First-principles data

Task: estimate the r2SCAN result for orthorhombic Sr2Fe4CP3 (space group Amm2).
Answer: largest spin moment within a sphere 2.04 μB and best other order less best altermagnet -33 meV per magnetic atom

Q: What does r2SCAN+rVV10 give for monoclinic Nd4RhBr5 (space group C2/m)?
A: The volume is 31.7 Å³ per atom.

Q: What does r2SCAN give for K2Ca2NpO6 (space group C2/m)?
A: The energy above hull is 20 meV/atom, the cohesive energy is 5.36 eV/atom, the density is 4.31 g/cm³ and the formation energy with spin-orbit coupling is -2.909 eV/atom.

Task: estimate the r2SCAN+rVV10 result for monoclinic Tl2Ag2USe4 (space group C2/m).
Answer: site moments (U) 2.04 μB

Q: What does r2SCAN give for tetragonal SrNiPdAs2 (space group I4/mmm)?
A: The energy of formation is -0.81 eV per atom.

Q: What does r2SCAN give for monoclinic RbAcSiO4 (space group P21/m)?
A: The mean Bader charge (Rb) is 0.88 e, the mean Bader charge (Ac) is 2.31 e, the mean Bader charge (Si) is 3.28 e and the mean Bader charge (O) is -1.62 e.

Q: What does r2SCAN give for Zr2TiZn2 (space group Cmmm)?
A: The resistivity times mean free path along worst axis is 21.0 ×10⁻¹⁶ Ω m².

Q: What does r2SCAN give for orthorhombic NaCuSnO3 (space group Pnma)?
A: The electrons per atom (filled shells, Cu 3d) is 9.6, the band centre from the valence band top (filled shells, Cu 3d) is -1.46 eV, the electrons per atom (filled shells, Sn 5s) is 0.7, the band centre from the valence band top (filled shells, Sn 5s) is -8.06 eV, the electrons per atom (filled shells, Sn 5p) is 0.9 and the band centre from the valence band top (filled shells, Sn 5p) is -5.51 eV.